When the recoil ejection of AlF3 from the surface of fluorinated α-Al2O3(1-102) with 8.2 singly coordinated and 8.2 bridging F per nm² (outward kick normal to the surface on all of AlF3 including shared ligands, 3 Al-O and 4 F-Al bonds to the surface, Al 1.57 Å below the highest atom, A = 1.22 nm², T = 0 K) is calculated with r2SCAN (remark: not checked against measurements), the energy required to fully detach neutral AlF3 without re-optimisation of either fragment is 11.35 eV.
When the recoil ejection of Hf from the surface of amorphous HfO2 (6.7 OH per nm²) after substitution of Br for OH at 3.3 per nm² (outward normal recoil of Hf (5 Hf-O, 2 Hf-Br surface bonds, depth 3.55 Å below the top atom), cell area 1.19 nm², 0 K) is calculated with RPBE on r2SCAN geometries (remark: not checked against measurements; a learned potential made the glass), the single-point removal energy of neutral Hf with no geometry optimization is 21.04 eV.
When the recoil ejection of Cl from the surface of rearranged form of amorphous Si3N4 with NH2 and NH, then modified (added HCl: 3.4 per nm²) (kick along the outward normal to the Cl atom, which has no covalent bonds to the surface and lies 1.36 Å below the highest atom, 1.16 nm² cell at 0 K) is calculated with HSE06 on r2SCAN geometries (remark: not checked against measurements; it's an ion on the surface but leaves neutral, so this includes moving an electron; a learned potential made the glass), the single-point removal energy of neutral Cl with no geometry optimization is 5.26 eV.
When the recoil ejection of F from the surface of initially bare diamond(100), with symmetric dimers (2×1), then modified (added F: 4.0 per nm²) (kick along the outward normal to the F atom, which has 1 F-C bond to the surface and is outermost, 1.01 nm² cell at 0 K) is calculated with RPBE on r2SCAN geometries (remark: the same calculation in r2SCAN missed its lab check on differences between elements' cohesive energies), the single-point removal energy of neutral F with no geometry optimization is 4.90 eV.
We ran PBEsol on r2SCAN geometries on the recoil ejection of SiI from the surface of Si(100)-(2×1), with one H on each dimer atom, then modified (H replaced by I: 1.7 per nm²) (kick along the outward normal to the group SiI as a whole, which has 3 Si-Si bonds to the surface and whose Si lies 2.28 Å below the highest atom, 1.18 nm² cell at 0 K) (remark: the same calculation in r2SCAN missed its lab check on differences between elements' cohesive energies) and found that its energy required to fully detach neutral SiI without re-optimisation of either fragment is 6.44 eV.
We ran r2SCAN+rVV10 on r2SCAN geometries on the recoil ejection of O from the surface of rearranged form of bare monoclinic ZrO2(001) (kick along the outward normal to the O atom, which has 3 O-Zr bonds to the surface and lies 1.62 Å below the highest atom, 1.07 nm² cell at 0 K) (remark: not checked against measurements) and found that its single-point removal energy of neutral O with no geometry optimization is 9.68 eV.
We ran RPBE on r2SCAN geometries on the recoil ejection of Si from the surface of a-SiO2 surface with 4.1 Si-CH3 moieties per nm² (momentum imparted along the outward normal to Si lying 5.60 Å below the uppermost atom and held to the surface by 4 Si-O bonds, 1.45 nm² surface cell at 0 K) (remark: not checked against measurements; a learned potential made the glass) and found that its single-point removal energy of neutral Si with no geometry optimization is 19.62 eV.
We ran PBEsol on r2SCAN geometries on the recoil ejection of Al from the surface of initially bare Al(110), then modified (added Br: 6.7 per nm²) (kick along the outward normal to the Al atom, which has 7 Al-Al and 2 Al-Br bonds to the surface and lies 2.24 Å below the highest atom, 0.90 nm² cell at 0 K) (remark: the same calculation in r2SCAN missed its lab check on differences between elements' cohesive energies) and found that its single-point removal energy of neutral Al with no geometry optimization is 4.49 eV.